DFT results

crystal, symmetry, measured, functional, result
Er2Ru3Si5, "Ibam, no. 72", -, "phonons alone in PBEsol, at 300 K", mean free path of electrons at 300 K 4.1 nm
CaAuSn, Imm2, -, "the Boltzmann equation for a metal (on r²SCAN's electron-phonon coupling, with PBEsol's spin-orbit correction)", "mean free path of electrons at 300 K 9.6 nm; phonon-limited resistivity at 300 K in r2SCAN, with any correction for spin-orbit coupling 35.53 μΩ cm; resistivity at 300 K of a square wire 8 nm wide in r2SCAN, with any correction for spin-orbit coupling 45.7 μΩ cm; Drude lifetime of the electrons at 300 K in r2SCAN, with any correction for spin-orbit coupling 12.0 fs; ratio of the highest to the lowest resistivity by direction in r2SCAN, with any correction for spin-orbit coupling 1.25; phonon-limited resistivity at 300 K along the best direction in r2SCAN, with any correction for spin-orbit coupling 31.54 μΩ cm"
SrMgIn3, "I-4m2, no. 119", -, "phonons alone in PBEsol, at 300 K", mean free path of electrons at 300 K 12.4 nm
Sc3Pt2In3, "P-62m, no. 189", -, "phonons alone in PBEsol, at 300 K", mean free path of electrons at 300 K 5.7 nm
Zr5Al2C3, R-3m, -, "phonons alone in PBEsol, at 300 K", mean free path of electrons at 300 K 9.2 nm
Er4GaS2, "Cmcm, no. 63", -, "phonons alone in PBEsol, at 300 K", mean free path of electrons at 300 K 3.4 nm
Nb2AlC MAX phase, "P6_3/mmc, no. 194", -, "phonons alone in PBEsol, at 300 K", mean free path of electrons at 300 K 8.8 nm
Ca2Ni2Rh, "Immm, no. 71", -, "phonons alone in PBEsol, at 300 K", mean free path of electrons at 300 K 17.4 nm
Y3CuAl3Si2, P-62m, -, "phonons alone in PBEsol, at 300 K", mean free path of electrons at 300 K 6.0 nm
Sc2PdCu2, "I4/mmm, no. 139", -, "phonons alone in PBEsol, at 300 K", mean free path of electrons at 300 K 10.3 nm
rock-salt LaO, Fm-3m, -, "phonons alone in PBEsol, at 300 K", mean free path of electrons at 300 K 6.0 nm
ZrNb3C4, "R-3m, no. 166", -, "phonons alone in r²SCAN, at 300 K", mean free path of electrons at 300 K 3.4 nm; phonon-limited resistivity at 300 K 35.01 μΩ cm
SmCoIn5, "P4/mmm, no. 123", -, "phonons alone in r²SCAN, at 300 K", mean free path of electrons at 300 K 15.3 nm
Ta5Ge3, "I4/mcm, no. 140", "resistivity 159.9 μΩ cm (α, 298 K)", "the Boltzmann equation for a metal (on r²SCAN's electron-phonon coupling, with PBEsol's spin-orbit correction)", "mean free path of electrons at 300 K 4.6 nm; phonon-limited resistivity at 300 K 41.74 μΩ cm; resistivity at 300 K of a square wire 8 nm wide in r2SCAN, with any correction for spin-orbit coupling 55.1 μΩ cm; Drude lifetime of the electrons at 300 K in r2SCAN, with any correction for spin-orbit coupling 9.1 fs; ratio of the highest to the lowest resistivity by direction in r2SCAN, with any correction for spin-orbit coupling 1.21; phonon-limited resistivity at 300 K along the best direction in r2SCAN, with any correction for spin-orbit coupling 39.34 μΩ cm"
YSi3, "I4/mmm, no. 139", -, "phonons alone in r²SCAN, at 300 K", mean free path of electrons at 300 K 5.1 nm; phonon-limited resistivity at 300 K 39.63 μΩ cm
Sc3Se4, "Cmmm, no. 65", -, "phonons alone in r²SCAN, at 300 K", mean free path of electrons at 300 K 9.2 nm; phonon-limited resistivity at 300 K 28.57 μΩ cm
CaY, "R-3m, no. 166", -, "phonons alone in PBEsol, at 300 K", mean free path of electrons at 300 K 3.4 nm
Tm2Zn17, "R-3m, no. 166", -, "phonons alone in PBEsol, at 300 K", mean free path of electrons at 300 K 11.2 nm
Sc4S3, "Cmmm, no. 65", -, "phonons alone in PBEsol, at 300 K", mean free path of electrons at 300 K 6.2 nm
Sr2Au, "Pnnm, no. 58", -, "the Boltzmann equation for a metal (on r²SCAN's electron-phonon coupling, with PBEsol's spin-orbit correction)", "mean free path of electrons at 300 K 11.7 nm; phonon-limited resistivity at 300 K 25.58 μΩ cm; resistivity at 300 K of a square wire 8 nm wide in r2SCAN, with any correction for spin-orbit coupling 55.9 μΩ cm; Drude lifetime of the electrons at 300 K in r2SCAN, with any correction for spin-orbit coupling 22.1 fs; ratio of the highest to the lowest resistivity by direction in r2SCAN, with any correction for spin-orbit coupling 1.61; phonon-limited resistivity at 300 K along the best direction in r2SCAN, with any correction for spin-orbit coupling 21.96 μΩ cm"
AuAl, P21/m, -, "phonons alone in PBEsol, at 300 K", mean free path of electrons at 300 K 13.7 nm
Zr4AlN2, Cmcm, -, "phonons alone in PBEsol, at 300 K", mean free path of electrons at 300 K 6.2 nm